{"compound": "monoclinic K2NaRhBr6", "space_group": "No. 14", "method": "r2SCAN+rVV10", "Na quadrupolar coupling magnitude [MHz]": 0.215, "frequency of the uppermost Na NQR line [MHz]": 0.116, "electric field gradient V_zz at Rh [×10²¹ V/m²]": 0.64, "η_Q(Rh)": 0.60}
{"compound": "trigonal BaInGe", "space_group": "No. 156", "method": "r2SCAN", "In quadrupolar coupling magnitude [MHz]": 3.45, "frequency of the uppermost In NQR line [MHz]": 0.574, "electric field gradient V_zz at Ge [×10²¹ V/m²]": -1.11, "η_Q(Ge)": 0.00, "Ge quadrupolar coupling magnitude [MHz]": 5.27, "frequency of the uppermost Ge NQR line [MHz]": 0.879}
{"compound": "triclinic CsMnSeBr6", "space_group": "No. 1", "method": "r2SCAN+U+rVV10", "Mn quadrupolar coupling magnitude [MHz]": 36.3, "frequency of the uppermost Mn NQR line [MHz]": 9.95, "electric field gradient V_zz at Se [×10²¹ V/m²]": -49.6, "η_Q(Se)": 0.16}
{"compound": "rhombohedral Ti8TaNb6", "space_group": "No. 148", "method": "r2SCAN", "Nb quadrupolar coupling magnitude [MHz]": 48.8, "frequency of the uppermost Nb NQR line [MHz]": 7.99}
{"compound": "orthorhombic BaSb", "space_group": "No. 61", "method": "r2SCAN+rVV10", "Sb quadrupolar coupling magnitude [MHz]": 553, "frequency of the uppermost Sb NQR line [MHz]": 166}
{"compound": "cubic Ba2ScCmO6", "space_group": "No. 225", "method": "r2SCAN", "Sc quadrupolar coupling magnitude [MHz]": 10.2, "frequency of the uppermost Sc NQR line [MHz]": 2.18, "electric field gradient V_zz at O [×10²¹ V/m²]": 5.48, "η_Q(O)": 0.00, "O quadrupolar coupling magnitude [MHz]": 3.39, "frequency of the uppermost O NQR line [MHz]": 1.02}
{"compound": "monoclinic Th(NO3)2(OH)2·2H2O", "space_group": "No. 15", "method": "r2SCAN+rVV10", "N quadrupolar coupling magnitude [MHz]": 0.267, "frequency of the uppermost N NQR line [MHz]": 0.263}
{"compound": "tetragonal SrMg2Ir2", "space_group": "No. 139", "method": "r2SCAN", "Mg quadrupolar coupling magnitude [MHz]": 3.60, "frequency of the uppermost Mg NQR line [MHz]": 1.08}
{"compound": "2H-MoS2", "space_group": "P63/mmc", "method": "r2SCAN+rVV10", "S quadrupolar coupling magnitude [MHz]": 9.41, "frequency of the uppermost S NQR line [MHz]": 4.70}
{"compound": "hexagonal Hf3PdCu2Al3", "space_group": "No. 189", "method": "r2SCAN", "Pd quadrupolar coupling magnitude [MHz]": 88.0, "frequency of the uppermost Pd NQR line [MHz]": 26.4, "electric field gradient V_zz at Cu [×10²¹ V/m²]": -3.72, "η_Q(Cu)": 0.00, "Cu quadrupolar coupling magnitude [MHz]": 19.8, "frequency of the uppermost Cu NQR line [MHz]": 9.90}
{"compound": "rhombohedral La6CoIn2C", "space_group": "No. 148", "method": "r2SCAN", "Co quadrupolar coupling magnitude [MHz]": 2.63, "frequency of the uppermost Co NQR line [MHz]": 0.564, "electric field gradient V_zz at In [×10²¹ V/m²]": -2.18, "η_Q(In)": 0.00, "In quadrupolar coupling magnitude [MHz]": 40.7, "frequency of the uppermost In NQR line [MHz]": 6.78}
{"compound": "Ba2CuAl7", "space_group": "P-4m2", "method": "r2SCAN", "Cu quadrupolar coupling magnitude [MHz]": 7.35, "frequency of the uppermost Cu NQR line [MHz]": 3.68}
{"compound": "ScMgGa2", "space_group": "Cmcm", "method": "r2SCAN", "Mg quadrupolar coupling magnitude [MHz]": 5.05, "frequency of the uppermost Mg NQR line [MHz]": 1.51, "electric field gradient V_zz at Ga [×10²¹ V/m²]": 5.32, "η_Q(Ga)": 0.10, "Ga quadrupolar coupling magnitude [MHz]": 22.0, "frequency of the uppermost Ga NQR line [MHz]": 11.0}
{"compound": "orthorhombic MgCoGa4", "space_group": "No. 51", "method": "r2SCAN", "Co quadrupolar coupling magnitude [MHz]": 8.19, "frequency of the uppermost Co NQR line [MHz]": 1.75}
{"compound": "orthorhombic RbTlCu2Cl4", "space_group": "No. 23", "method": "r2SCAN+rVV10", "Cl quadrupolar coupling magnitude [MHz]": 18.7, "frequency of the uppermost Cl NQR line [MHz]": 9.52}
{"compound": "monoclinic K2TcO2F4", "space_group": "No. 12", "method": "r2SCAN", "Tc quadrupolar coupling magnitude [MHz]": 114, "frequency of the uppermost Tc NQR line [MHz]": 19.0, "electric field gradient V_zz at O [×10²¹ V/m²]": -7.47, "η_Q(O)": 0.01, "O quadrupolar coupling magnitude [MHz]": 4.62, "frequency of the uppermost O NQR line [MHz]": 1.39}